Calculated properties

a-In-Ga-O (cation ratio In:Ga = 1:5), O atom (neighbours Ga at 1.82 Å (which has 4 O), Ga at 1.89 Å (4 O), Ga at 2.12 Å (5 O); 2.59 Å from the defect) at an O vacancy (charge 0; the missing O was bonded to 3 Ga; nearest metals Ga at 1.4 Å, Ga at 1.7 Å, Ga at 2.1 Å, Ga at 3.1 Å and Ga at 3.6 Å), broadening width 1 eV, energies corrected to reproduce the experimental peak in ZnO
functional: r2SCAN with half a core hole
remark: such values missed their lab check; a learned potential made the glass
O K-edge absorption onset at a cross section of 0.25 Mb: 531.11 eV
absorption-weighted mean photon energy ⟨E⟩ at the O K edge from 528 to 548 eV: 539.31 eV
energy of the 1st of 3 peaks in the oxygen K-edge X-ray absorption spectrum: 531.7 eV
O K-edge photoabsorption peak location (no. 2 of 3): 534.9 eV
E_peak (O K-edge absorption, peak 3 of 3): 541.9 eV

amorphous Ga-Zn oxide (Ga:Zn = 1:2), O atom (of a hydroxyl; neighbours Zn at 1.97 Å (which has 4 O), Zn at 2.01 Å (5 O), Zn at 2.05 Å (4 O); H at 0.980 Å; 0.98 Å from the defect) at interstitial H (charge +1; as a hydroxyl; nearest metals Zn at 2.3 Å, Zn at 2.4 Å, Ga at 2.5 Å, Zn at 2.5 Å and Zn at 2.6 Å), 1 eV broadening, energy scale calibrated to ZnO's measured peak
functional: r2SCAN with half a core hole
remark: such values missed their lab check; a learned potential made the glass
O K-edge absorption onset at a cross section of 0.25 Mb: 534.37 eV
absorption-weighted mean photon energy ⟨E⟩ at the O K edge from 528 to 548 eV: 540.30 eV
energy of the 1st of 2 peaks in the oxygen K-edge X-ray absorption spectrum: 539.6 eV
O K-edge photoabsorption peak location (no. 2 of 2): 543.5 eV

amorphous InGaZnO4 (cooled at 3 K/ps), O atom (neighbours Zn at 2.03 Å (which has 4 O), In at 2.16 Å (5 O), In at 2.17 Å (6 O), In at 2.31 Å (5 O)), defect-free, quenched sample 7, 1 eV broadening, energy scale calibrated to ZnO's measured peak
functional: LAK with a full core hole on r2SCAN geometries
remark: such values missed their lab check; a learned potential made the glass
O K-edge absorption onset at a cross section of 0.25 Mb: 531.76 eV
absorption-weighted mean photon energy ⟨E⟩ at the O K edge from 528 to 548 eV: 538.13 eV
O K-edge absorption peak energy (single peak): 533.0 eV

a-Ga-Zn-O (cation ratio Ga:Zn = 1:5), O atom (neighbours Zn at 1.91 Å (which has 4 O), Zn at 1.99 Å (4 O), Zn at 2.02 Å (4 O), Zn at 2.49 Å (5 O)), undefected host, quenched structure no. 7, broadening width 1 eV, energies corrected to reproduce the experimental peak in ZnO
functional: LAK with a full core hole on r2SCAN geometries
remark: such values missed their lab check; a learned potential made the glass
O K-edge absorption onset at a cross section of 0.25 Mb: 531.35 eV
absorption-weighted mean photon energy ⟨E⟩ at the O K edge from 528 to 548 eV: 538.24 eV
energy of the 1st of 2 peaks in the oxygen K-edge X-ray absorption spectrum: 533.5 eV
O K-edge photoabsorption peak location (no. 2 of 2): 537.6 eV

a-In-Zn-O (cation ratio In:Zn = 1:1), O atom (neighbours Zn at 1.97 Å (which has 4 O), Zn at 2.02 Å (4 O), In at 2.15 Å (5 O), In at 2.32 Å (5 O)), undefected host, quenched structure no. 5, broadening width 1 eV, energies corrected to reproduce the experimental peak in ZnO
functional: r2SCAN with a full core hole
remark: such values missed their lab check; a learned potential made the glass
O K-edge absorption onset at a cross section of 0.25 Mb: 531.74 eV
absorption-weighted mean photon energy ⟨E⟩ at the O K edge from 528 to 548 eV: 538.07 eV
energy of the 1st of 3 peaks in the oxygen K-edge X-ray absorption spectrum: 533.3 eV
O K-edge photoabsorption peak location (no. 2 of 3): 537.5 eV
E_peak (O K-edge absorption, peak 3 of 3): 542.0 eV

amorphous Ga-Zn oxide (Ga:Zn = 1:1), O atom (neighbours Zn at 1.87 Å (which has 4 O), Zn at 1.99 Å (4 O), Zn at 2.00 Å (4 O), Zn at 2.28 Å (5 O)), defect-free, quenched sample 4, 1 eV broadening, energy scale calibrated to ZnO's measured peak
functional: r2SCAN with half a core hole
remark: such values missed their lab check; a learned potential made the glass
O K-edge absorption onset at a cross section of 0.25 Mb: 531.65 eV
absorption-weighted mean photon energy ⟨E⟩ at the O K edge from 528 to 548 eV: 538.51 eV
O K-edge absorption peak energy (single peak): 536.2 eV

a-Ga-Zn-O (cation ratio Ga:Zn = 5:1), O atom (neighbours Ga at 1.85 Å (which has 4 O), Ga at 1.85 Å (4 O), Ga at 1.89 Å (5 O)), undefected host, quenched structure no. 8, broadening width 1 eV, energies corrected to reproduce the experimental peak in ZnO
functional: r2SCAN with a full core hole
remark: such values missed their lab check; a learned potential made the glass
O K-edge absorption onset at a cross section of 0.25 Mb: 533.32 eV
absorption-weighted mean photon energy ⟨E⟩ at the O K edge from 528 to 548 eV: 539.01 eV
energy of the 1st of 3 peaks in the oxygen K-edge X-ray absorption spectrum: 535.1 eV
O K-edge photoabsorption peak location (no. 2 of 3): 538.6 eV
E_peak (O K-edge absorption, peak 3 of 3): 542.1 eV

In-Ga-Zn oxide (amorphous, 1:2:1 metal atomic ratio), O atom (neighbours Ga at 1.85 Å (which has 4 O), Ga at 1.87 Å (5 O), Zn at 2.00 Å (4 O), Ga at 2.14 Å (5 O)), undefected host, quenched structure no. 7, broadening width 1 eV, energies corrected to reproduce the experimental peak in ZnO
functional: LAK with a full core hole on r2SCAN geometries
remark: such values missed their lab check; a learned potential made the glass
O K-edge absorption onset at a cross section of 0.25 Mb: 533.36 eV
absorption-weighted mean photon energy ⟨E⟩ at the O K edge from 528 to 548 eV: 539.18 eV
energy of the 1st of 3 peaks in the oxygen K-edge X-ray absorption spectrum: 535.5 eV
O K-edge photoabsorption peak location (no. 2 of 3): 539.5 eV
E_peak (O K-edge absorption, peak 3 of 3): 544.3 eV

a-In-Ga-O (cation ratio In:Ga = 1:1), O atom (of those within 4 Å) whose 1s level changes most at an O vacancy (charge +2)
functional: LAK with a full core hole on r2SCAN geometries
remark: such values missed their lab check; a learned potential made the glass; some sites aren't minima in HSE06; some sites include a lasting rearrangement of the glass
3-site average of the K-shell photoabsorption threshold Eth of O in 3-fold In coordination (0.25 Mb crossing, 1 eV smearing, calibrated to the experimental ZnO peak position): 531.07 eV
mean E_onset at the O K edge (9 sites bonded to 3 In + 1 Ga, threshold 0.25 Mb, broadening 1 eV, calibrated to expt. ZnO peak): 531.76 eV
3-site average of the K-shell photoabsorption threshold Eth of O in 4-fold In coordination (0.25 Mb crossing, 1 eV smearing, calibrated to the experimental ZnO peak position): 531.50 eV
mean E_onset at the O K edge (9 sites bonded to 1 In + 2 Ga, threshold 0.25 Mb, broadening 1 eV, calibrated to expt. ZnO peak): 532.25 eV
O K-edge NEXAFS centroid position (528 to 548 eV, broadened by 1 eV, energy axis calibrated on the experimental ZnO peak, mean of 38 absorbing sites): 538.43 eV
spectral centre of mass of the O K-edge absorption (528 to 548 eV, 1 eV smearing, calibrated using the measured peak of ZnO, minimum among 38 sites): 537.85 eV

amorphous In-Ga oxide (In:Ga = 3:1), O atom (neighbours Ga at 1.91 Å (which has 4 O), Ga at 2.07 Å (5 O), In at 2.23 Å (5 O), In at 2.24 Å (7 O)), defect-free, quenched sample 5, 1 eV broadening, energy scale calibrated to ZnO's measured peak
functional: r2SCAN with half a core hole
remark: such values missed their lab check; a learned potential made the glass
O K-edge absorption onset at a cross section of 0.25 Mb: 532.30 eV
absorption-weighted mean photon energy ⟨E⟩ at the O K edge from 528 to 548 eV: 538.77 eV
energy of the 1st of 2 peaks in the oxygen K-edge X-ray absorption spectrum: 534.2 eV
O K-edge photoabsorption peak location (no. 2 of 2): 540.4 eV

a-In-Zn-O (cation ratio In:Zn = 1:5), O atom (of a hydroxyl; neighbours Zn at 2.04 Å (which has 4 O), Zn at 2.05 Å (4 O), In at 2.14 Å (5 O); H at 0.979 Å; 0.98 Å from the defect) at interstitial H (charge +1; as a hydroxyl; nearest metals In at 2.5 Å, Zn at 2.5 Å, Zn at 2.6 Å, Zn at 2.8 Å and Zn at 2.8 Å), broadening width 1 eV, energies corrected to reproduce the experimental peak in ZnO
functional: LAK with a full core hole on r2SCAN geometries
remark: such values missed their lab check; a learned potential made the glass; includes a lasting rearrangement of the glass
O K-edge absorption onset at a cross section of 0.25 Mb: 533.68 eV
absorption-weighted mean photon energy ⟨E⟩ at the O K edge from 528 to 548 eV: 539.59 eV
energy of the 1st of 2 peaks in the oxygen K-edge X-ray absorption spectrum: 536.0 eV
O K-edge photoabsorption peak location (no. 2 of 2): 538.6 eV

In-Ga-Zn oxide (amorphous, 2:1:2 metal atomic ratio), O atom (neighbours Zn at 1.94 Å (which has 4 O), Zn at 1.95 Å (5 O), Zn at 1.96 Å (4 O), Zn at 2.02 Å (4 O)), undefected host, quenched structure no. 5, broadening width 1 eV, energies corrected to reproduce the experimental peak in ZnO
functional: r2SCAN with half a core hole
remark: such values missed their lab check; a learned potential made the glass
O K-edge absorption onset at a cross section of 0.25 Mb: 532.62 eV
absorption-weighted mean photon energy ⟨E⟩ at the O K edge from 528 to 548 eV: 538.99 eV
energy of the 1st of 3 peaks in the oxygen K-edge X-ray absorption spectrum: 535.8 eV
O K-edge photoabsorption peak location (no. 2 of 3): 538.0 eV
E_peak (O K-edge absorption, peak 3 of 3): 542.6 eV

a-In-Zn-O (cation ratio In:Zn = 2:1), O atom (neighbours Zn at 1.95 Å (which has 4 O), Zn at 2.02 Å (5 O), In at 2.18 Å (5 O), In at 2.44 Å (6 O)), undefected host, quenched structure no. 8, broadening width 1 eV, energies corrected to reproduce the experimental peak in ZnO
functional: r2SCAN with a full core hole
remark: such values missed their lab check; a learned potential made the glass
O K-edge absorption onset at a cross section of 0.25 Mb: 531.52 eV
absorption-weighted mean photon energy ⟨E⟩ at the O K edge from 528 to 548 eV: 538.32 eV
energy of the 1st of 3 peaks in the oxygen K-edge X-ray absorption spectrum: 533.2 eV
O K-edge photoabsorption peak location (no. 2 of 3): 535.1 eV
E_peak (O K-edge absorption, peak 3 of 3): 538.8 eV

a-In-Ga-O (cation ratio In:Ga = 1:2), O atom (neighbours Ga at 1.98 Å (which has 6 O), In at 2.12 Å (5 O), In at 2.12 Å (5 O), Ga at 2.34 Å (5 O)), undefected host, quenched structure no. 2, broadening width 1 eV, energies corrected to reproduce the experimental peak in ZnO
functional: r2SCAN with a full core hole
remark: such values missed their lab check; a learned potential made the glass
O K-edge absorption onset at a cross section of 0.25 Mb: 531.39 eV
absorption-weighted mean photon energy ⟨E⟩ at the O K edge from 528 to 548 eV: 538.69 eV
energy of the 1st of 3 peaks in the oxygen K-edge X-ray absorption spectrum: 532.5 eV
O K-edge photoabsorption peak location (no. 2 of 3): 534.8 eV
E_peak (O K-edge absorption, peak 3 of 3): 539.7 eV

In-Ga-Zn oxide (amorphous, 4:1:1 metal atomic ratio), O atom (neighbours In at 2.09 Å (which has 4 O), In at 2.14 Å (5 O), In at 2.19 Å (5 O), In at 2.29 Å (6 O); 2.28 Å from the defect) at an O vacancy (charge +2; the missing O was bonded to 4 In; nearest metals In at 2.2 Å, In at 2.4 Å, In at 2.5 Å, In at 2.7 Å and In at 3.6 Å), broadening width 1 eV, energies corrected to reproduce the experimental peak in ZnO
functional: LAK with a full core hole on r2SCAN geometries
remark: such values missed their lab check; a learned potential made the glass
O K-edge absorption onset at a cross section of 0.25 Mb: 531.78 eV
absorption-weighted mean photon energy ⟨E⟩ at the O K edge from 528 to 548 eV: 538.32 eV
energy of the 1st of 3 peaks in the oxygen K-edge X-ray absorption spectrum: 533.5 eV
O K-edge photoabsorption peak location (no. 2 of 3): 538.4 eV
E_peak (O K-edge absorption, peak 3 of 3): 540.1 eV

In-Ga-Zn oxide (amorphous, 10:1:1 metal atomic ratio), O atom (of a hydroxyl; neighbours In at 2.14 Å (which has 6 O), In at 2.25 Å (6 O), In at 2.30 Å (6 O); H at 0.989 Å; 0.99 Å from the defect) at interstitial H (charge +1; as a hydroxyl; nearest metals In at 2.4 Å, In at 2.6 Å, In at 2.7 Å, In at 2.8 Å and In at 3.1 Å), broadening width 1 eV, energies corrected to reproduce the experimental peak in ZnO
functional: LAK with a full core hole on r2SCAN geometries
remark: such values missed their lab check; a learned potential made the glass
O K-edge absorption onset at a cross section of 0.25 Mb: 533.42 eV
absorption-weighted mean photon energy ⟨E⟩ at the O K edge from 528 to 548 eV: 539.44 eV
energy of the 1st of 3 peaks in the oxygen K-edge X-ray absorption spectrum: 536.2 eV
O K-edge photoabsorption peak location (no. 2 of 3): 538.7 eV
E_peak (O K-edge absorption, peak 3 of 3): 540.8 eV

a-In-Zn-O (cation ratio In:Zn = 5:1), O atom (of a hydroxyl; neighbours In at 2.20 Å (which has 6 O), In at 2.23 Å (6 O), In at 2.29 Å (6 O); H at 0.995 Å; 1.0 Å from the defect) at interstitial H (charge +1; as a hydroxyl; nearest metals In at 2.6 Å, In at 2.7 Å, In at 2.7 Å, In at 2.8 Å and In at 3.0 Å), broadening width 1 eV, energies corrected to reproduce the experimental peak in ZnO
functional: LAK with a full core hole on r2SCAN geometries
remark: such values missed their lab check; a learned potential made the glass
O K-edge absorption onset at a cross section of 0.25 Mb: 533.55 eV
absorption-weighted mean photon energy ⟨E⟩ at the O K edge from 528 to 548 eV: 539.15 eV
energy of the 1st of 2 peaks in the oxygen K-edge X-ray absorption spectrum: 535.2 eV
O K-edge photoabsorption peak location (no. 2 of 2): 539.2 eV

a-In-Zn-O (cation ratio In:Zn = 1:2), O atom (neighbours Zn at 2.04 Å (which has 4 O), Zn at 2.09 Å (4 O), In at 2.11 Å (5 O), In at 2.15 Å (6 O)), undefected host, quenched structure no. 3, broadening width 1 eV, energies corrected to reproduce the experimental peak in ZnO
functional: LAK with a full core hole on r2SCAN geometries
remark: such values missed their lab check; a learned potential made the glass
O K-edge absorption onset at a cross section of 0.25 Mb: 531.64 eV
absorption-weighted mean photon energy ⟨E⟩ at the O K edge from 528 to 548 eV: 538.42 eV
energy of the 1st of 3 peaks in the oxygen K-edge X-ray absorption spectrum: 534.5 eV
O K-edge photoabsorption peak location (no. 2 of 3): 538.5 eV
E_peak (O K-edge absorption, peak 3 of 3): 541.4 eV

a-In-Ga-O (cation ratio In:Ga = 2:1), O atom (of a hydroxyl; neighbours In at 2.15 Å (which has 6 O), In at 2.16 Å (6 O); H at 0.969 Å; 0.97 Å from the defect) at interstitial H (charge +1; as a hydroxyl; nearest metals In at 2.5 Å, In at 2.6 Å, In at 2.8 Å, Ga at 2.9 Å and In at 3.0 Å), broadening width 1 eV, energies corrected to reproduce the experimental peak in ZnO
functional: LAK with a full core hole on r2SCAN geometries
remark: such values missed their lab check; a learned potential made the glass; includes a lasting rearrangement of the glass
O K-edge absorption onset at a cross section of 0.25 Mb: 533.21 eV
absorption-weighted mean photon energy ⟨E⟩ at the O K edge from 528 to 548 eV: 539.19 eV
energy of the 1st of 3 peaks in the oxygen K-edge X-ray absorption spectrum: 535.9 eV
O K-edge photoabsorption peak location (no. 2 of 3): 541.2 eV
E_peak (O K-edge absorption, peak 3 of 3): 546.3 eV

In-Ga-Zn oxide (amorphous, 2:1:3 metal atomic ratio), O atom (neighbours In at 2.07 Å (which has 5 O), In at 2.16 Å (5 O), In at 2.21 Å (6 O), Zn at 2.37 Å (6 O)), undefected host, quenched structure no. 2, broadening width 1 eV, energies corrected to reproduce the experimental peak in ZnO
functional: LAK with a full core hole on r2SCAN geometries
remark: such values missed their lab check; a learned potential made the glass
O K-edge absorption onset at a cross section of 0.25 Mb: 531.13 eV
absorption-weighted mean photon energy ⟨E⟩ at the O K edge from 528 to 548 eV: 538.04 eV
energy of the 1st of 4 peaks in the oxygen K-edge X-ray absorption spectrum: 533.9 eV
O K-edge photoabsorption peak location (no. 2 of 4): 536.9 eV
E_peak (O K-edge absorption, peak 3 of 4): 539.5 eV
X-ray absorption peak energy Ep (O K edge, 4th of 4 peaks): 544.8 eV

In-Ga-Zn oxide (amorphous, 5:1:6 metal atomic ratio), O atom (neighbours Zn at 1.94 Å (which has 3 O), Zn at 1.97 Å (4 O), Zn at 1.99 Å (3 O), Zn at 2.03 Å (4 O); 2.61 Å from the defect) at an O vacancy (charge 0; the missing O was bonded to 2 In and 2 Zn; nearest metals In at 1.7 Å, Zn at 1.7 Å, In at 2.4 Å, Zn at 2.7 Å and Zn at 3.1 Å), broadening width 1 eV, energies corrected to reproduce the experimental peak in ZnO
functional: r2SCAN with a full core hole
remark: such values missed their lab check; a learned potential made the glass
O K-edge absorption onset at a cross section of 0.25 Mb: 532.01 eV
absorption-weighted mean photon energy ⟨E⟩ at the O K edge from 528 to 548 eV: 538.40 eV
energy of the 1st of 3 peaks in the oxygen K-edge X-ray absorption spectrum: 535.1 eV
O K-edge photoabsorption peak location (no. 2 of 3): 538.5 eV
E_peak (O K-edge absorption, peak 3 of 3): 543.8 eV

amorphous In-Ga-Zn oxide (In:Ga:Zn = 5:1:3), O atom (of those within 4 Å) whose 1s level changes most at an O vacancy (charge +2)
functional: r2SCAN with a full core hole
remark: such values missed their lab check; a learned potential made the glass; some sites aren't minima in HSE06; some sites include a lasting rearrangement of the glass
O K-edge onset (σ = 0.25 Mb, 1 eV broadening, calibrated to expt. ZnO peak, avg. of 27 sites): 531.56 eV
minimum O K-edge absorption onset over 27 sites (cross-section threshold 0.25 Mb, 1 eV broadening, calibrated to the measured ZnO peak): 530.99 eV
maximum O K-edge absorption onset over 27 sites (cross-section threshold 0.25 Mb, 1 eV broadening, calibrated to the measured ZnO peak): 532.24 eV
variability (1 SD) of the O K-edge absorption threshold across 27 sites: 0.36 eV
mean E_onset at the O K edge (6 sites bonded to 2 In + 2 Zn, threshold 0.25 Mb, broadening 1 eV, calibrated to expt. ZnO peak): 531.32 eV
mean E_onset at the O K edge (5 sites bonded to 3 In + 1 Zn, threshold 0.25 Mb, broadening 1 eV, calibrated to expt. ZnO peak): 531.60 eV

In-Ga-Zn oxide (amorphous, 4:2:3 metal atomic ratio), random O atom, defectless
functional: LAK with a full core hole on r2SCAN geometries
remark: such values missed their lab check; a learned potential made the glass
mean E_onset at the O K edge (4 sites bonded to 2 In + 1 Zn, threshold 0.25 Mb, broadening 1 eV, calibrated to expt. ZnO peak): 531.33 eV
mean E_onset at the O K edge (3 sites bonded to 2 In + 2 Zn, threshold 0.25 Mb, broadening 1 eV, calibrated to expt. ZnO peak): 531.59 eV
mean E_onset at the O K edge (5 sites bonded to 3 In + 1 Zn, threshold 0.25 Mb, broadening 1 eV, calibrated to expt. ZnO peak): 531.54 eV
mean E_onset at the O K edge (7 sites bonded to 1 In + 2 Ga, threshold 0.25 Mb, broadening 1 eV, calibrated to expt. ZnO peak): 532.36 eV
mean O K-edge absorption onset over the 9 sites bonded to 1 In, 1 Ga and 1 Zn (cross-section threshold 0.25 Mb, 1 eV broadening, calibrated to the measured ZnO peak): 531.73 eV
O K-edge NEXAFS centroid position (528 to 548 eV, broadened by 1 eV, energy axis calibrated on the experimental ZnO peak, mean of 48 absorbing sites): 538.50 eV

In-Ga-Zn oxide (amorphous, 1:1:4 metal atomic ratio), O atom (neighbours Zn at 1.92 Å (which has 4 O), Zn at 1.97 Å (4 O), Zn at 2.03 Å (3 O), Zn at 2.04 Å (4 O); 3.44 Å from the defect) at an O vacancy (charge 0; the missing O was bonded to 4 Zn; nearest metals Zn at 1.6 Å, Zn at 1.9 Å, Zn at 1.9 Å, Zn at 3.0 Å and In at 3.6 Å), broadening width 1 eV, energies corrected to reproduce the experimental peak in ZnO
functional: r2SCAN with a full core hole
remark: such values missed their lab check; a learned potential made the glass
O K-edge absorption onset at a cross section of 0.25 Mb: 532.05 eV
absorption-weighted mean photon energy ⟨E⟩ at the O K edge from 528 to 548 eV: 538.34 eV
energy of the 1st of 2 peaks in the oxygen K-edge X-ray absorption spectrum: 535.8 eV
O K-edge photoabsorption peak location (no. 2 of 2): 545.4 eV

In-Ga-Zn oxide (amorphous, 3:1:2 metal atomic ratio), O atom (neighbours Zn at 1.92 Å (which has 4 O), Ga at 2.06 Å (5 O), In at 2.11 Å (6 O), In at 2.12 Å (6 O)), undefected host, quenched structure no. 7, broadening width 1 eV, energies corrected to reproduce the experimental peak in ZnO
functional: r2SCAN with half a core hole
remark: such values missed their lab check; a learned potential made the glass
O K-edge absorption onset at a cross section of 0.25 Mb: 532.05 eV
absorption-weighted mean photon energy ⟨E⟩ at the O K edge from 528 to 548 eV: 539.23 eV
energy of the 1st of 2 peaks in the oxygen K-edge X-ray absorption spectrum: 533.7 eV
O K-edge photoabsorption peak location (no. 2 of 2): 540.4 eV

amorphous In-Ga-Zn oxide (In:Ga:Zn = 1:1:2), O atom (neighbours Ga at 1.89 Å (which has 5 O), Zn at 2.05 Å (4 O), Zn at 2.15 Å (4 O), In at 2.16 Å (5 O)), defect-free, quenched sample 5, 1 eV broadening, energy scale calibrated to ZnO's measured peak
functional: r2SCAN with a full core hole
remark: such values missed their lab check; a learned potential made the glass
O K-edge absorption onset at a cross section of 0.25 Mb: 532.32 eV
absorption-weighted mean photon energy ⟨E⟩ at the O K edge from 528 to 548 eV: 538.20 eV
energy of the 1st of 2 peaks in the oxygen K-edge X-ray absorption spectrum: 534.0 eV
O K-edge photoabsorption peak location (no. 2 of 2): 539.3 eV

a-In-Zn-O (cation ratio In:Zn = 1:3), mean spectrum of 8 random O atoms, undefected host, quenched structure no. 7, broadening width 1 eV, energies corrected to reproduce the experimental peak in ZnO
functional: r2SCAN with a full core hole
remark: such values missed their lab check; a learned potential made the glass
O K-edge absorption onset at a cross section of 0.25 Mb: 531.82 eV
absorption-weighted mean photon energy ⟨E⟩ at the O K edge from 528 to 548 eV: 538.50 eV
O K-edge absorption peak energy (single peak): 534.6 eV

In-Ga-Zn oxide (amorphous, 2:3:1 metal atomic ratio), O atom (of a hydroxyl; neighbours Ga at 2.00 Å (which has 4 O), In at 2.28 Å (5 O), Zn at 2.37 Å (5 O); H at 0.974 Å; 0.97 Å from the defect) at interstitial H (charge +1; as a hydroxyl; nearest metals Ga at 2.4 Å, Zn at 2.8 Å, In at 2.8 Å, In at 3.4 Å and In at 3.5 Å), broadening width 1 eV, energies corrected to reproduce the experimental peak in ZnO
functional: r2SCAN with half a core hole
remark: such values missed their lab check; a learned potential made the glass
O K-edge absorption onset at a cross section of 0.25 Mb: 533.70 eV
absorption-weighted mean photon energy ⟨E⟩ at the O K edge from 528 to 548 eV: 539.73 eV
O K-edge absorption peak energy (single peak): 538.5 eV

In-Ga-Zn oxide (amorphous, 1:4:1 metal atomic ratio), O atom (of a hydroxyl; neighbours Ga at 2.08 Å (which has 5 O), In at 2.18 Å (5 O), In at 2.38 Å (6 O); H at 0.989 Å; 0.99 Å from the defect) at interstitial H (charge +1; as a hydroxyl; nearest metals Ga at 2.4 Å, Zn at 2.5 Å, In at 2.6 Å, In at 2.8 Å and Zn at 3.4 Å), broadening width 1 eV, energies corrected to reproduce the experimental peak in ZnO
functional: r2SCAN with a full core hole
remark: such values missed their lab check; a learned potential made the glass
O K-edge absorption onset at a cross section of 0.25 Mb: 533.77 eV
absorption-weighted mean photon energy ⟨E⟩ at the O K edge from 528 to 548 eV: 539.29 eV
energy of the 1st of 3 peaks in the oxygen K-edge X-ray absorption spectrum: 536.3 eV
O K-edge photoabsorption peak location (no. 2 of 3): 537.9 eV
E_peak (O K-edge absorption, peak 3 of 3): 539.6 eV

In-Ga-Zn oxide (amorphous, 2:1:1 metal atomic ratio), random O atom, defectless
functional: r2SCAN with half a core hole
remark: such values missed their lab check; a learned potential made the glass
O K-edge onset (σ = 0.25 Mb, 1 eV broadening, calibrated to expt. ZnO peak, avg. of 64 sites): 531.78 eV
minimum O K-edge absorption onset over 64 sites (cross-section threshold 0.25 Mb, 1 eV broadening, calibrated to the measured ZnO peak): 530.72 eV
maximum O K-edge absorption onset over 64 sites (cross-section threshold 0.25 Mb, 1 eV broadening, calibrated to the measured ZnO peak): 533.10 eV
variability (1 SD) of the O K-edge absorption threshold across 64 sites: 0.48 eV
mean E_onset at the O K edge (7 sites bonded to 2 In + 1 Ga, threshold 0.25 Mb, broadening 1 eV, calibrated to expt. ZnO peak): 531.80 eV
mean O K-edge absorption onset over the 8 sites bonded to 2 In, 1 Ga and 1 Zn (cross-section threshold 0.25 Mb, 1 eV broadening, calibrated to the measured ZnO peak): 531.89 eV

In-Ga-Zn oxide (amorphous, 1:3:6 metal atomic ratio), O atom (of a hydroxyl; neighbours Ga at 1.93 Å (which has 4 O), Zn at 2.09 Å (4 O); H at 0.971 Å; 0.97 Å from the defect) at interstitial H (charge +1; as a hydroxyl; nearest metals Ga at 2.5 Å, Zn at 2.6 Å, In at 3.0 Å, Zn at 3.0 Å and Zn at 3.1 Å), broadening width 1 eV, energies corrected to reproduce the experimental peak in ZnO
functional: r2SCAN with a full core hole
remark: such values missed their lab check; a learned potential made the glass
O K-edge absorption onset at a cross section of 0.25 Mb: 533.72 eV
absorption-weighted mean photon energy ⟨E⟩ at the O K edge from 528 to 548 eV: 539.14 eV
O K-edge absorption peak energy (single peak): 536.0 eV

In-Ga-Zn oxide (amorphous, 3:2:1 metal atomic ratio), O atom (neighbours In at 2.11 Å (which has 5 O), In at 2.15 Å (6 O), In at 2.22 Å (6 O), In at 2.40 Å (6 O)), undefected host, quenched structure no. 7, broadening width 1 eV, energies corrected to reproduce the experimental peak in ZnO
functional: LAK with a full core hole on r2SCAN geometries
remark: such values missed their lab check; a learned potential made the glass
O K-edge absorption onset at a cross section of 0.25 Mb: 531.32 eV
absorption-weighted mean photon energy ⟨E⟩ at the O K edge from 528 to 548 eV: 538.31 eV
energy of the 1st of 3 peaks in the oxygen K-edge X-ray absorption spectrum: 533.6 eV
O K-edge photoabsorption peak location (no. 2 of 3): 537.4 eV
E_peak (O K-edge absorption, peak 3 of 3): 543.5 eV